Simulation summary

[r2SCAN+rVV10] zero-bias MIM junction of FE Hf0.5Zr0.5O2(001) (Pca2_1) with Pd(110) on both sides, thickness 8 cation planes, ordered alloy, fcc Pd electrodes strained onto the film, abrupt single-domain, P with respect to cubic fluorite, at the electrode the polarization points toward (remark: not checked against measurements; an electrode reconstructed): areal number density of film O to electrode Pd contacts = 6.3 per nm², shortest O(film)–Pd(electrode) distance = 2.15 Å, mean contact distance between the film's oxygen and the electrode's palladium atoms = 2.20 Å, areal number density of film Zr to electrode Pd contacts = 15.1 per nm², shortest Zr(film)–Pd(electrode) distance = 2.55 Å, mean contact distance between the film's zirconium and the electrode's palladium atoms = 3.25 Å